First-principles data

- amorphous carbon-doped silicon oxide (SiCOH) with a methyl/Si molar ratio of two thirds (represented by Si27C18O45H54), reaction Si-CH3 + H2 → Si-H + CH4 of one molecule with one Si-CH3 bond, attack at the Si of one SiO3C1 unit, 1.83 Å bond taken as typical, leaving C attached to 3 H and 1 Si at 109°, 111° and 112° to this bond: r2SCAN+rVV10 (remark: not checked against measurements; the glass is a bond-switching model) insertion energy of the intact molecule from the gas phase to a site beside the bond in the empty glass -0.04 eV